Within r2SCAN, Rh (fcc) sigma-9 (221)[1-10] symmetric tilt boundary containing Ag (solute swapped for a Rh atom 1.7 Å from the plane of the boundary, one per 0.87 nm² of boundary area) (remark: this method missed its lab check) is found to have a segregation energy ΔE_seg from a bulk Rh substitutional site (negative if bound) of -0.35 eV.